DFT results

## CdGeTeO6 (P312, #149), (11-20) facet, film 10.1 angstroms in thickness
DFT-r2SCAN results
E_surf: 1.47 J m-2

## Rb2CdO2 (Pbcn), (001) surface, 6.3 Å film
PET-OMat-S (machine-learned potential) results
E_surf: 0.24 J m-2